DFT results

formula; space group; case; theory; r_min(F–Pb), charge state q = +1 [angstrom]; displacement of F from the lattice site in charge state +1 [angstrom]
galena (PbS); Fm-3m; F on S's site; DD-RSH-CAM; 2.54; 0.75